DFT results

Calculations on wurtzite AlN with Mg on 8.33% of the cation sites and Hf on 8.33% of the cation sites ((0001) film at -3% biaxial strain, one quasi-random Al40Mg4Hf4N48 cell) with DFT (LDA) (remark: the same calculation in r2SCAN+rVV10 missed its lab check) yield a k_t² of 5.5 %.
Calculations on wurtzite GaN with 16.7% Er on the cation sublattice (fully relaxed Ga₄₀Er₈N₄₈ supercell, one special quasi-random structure) with r2SCAN+rVV10 (remark: not checked against measurements) yield a k_t² of 5.2 %.